First-principles data

WFr<sub>2</sub>I<sub>6</sub> in Fm-3m | r2SCAN+U+rVV10 | unsigned on-site spin magnetic moment (W, w/ SOC) 1.58 μB
Cu2PuO6 in P-1 | r2SCAN+U+rVV10 | unsigned on-site spin magnetic moment (Pu, w/ SOC) 0.95 μB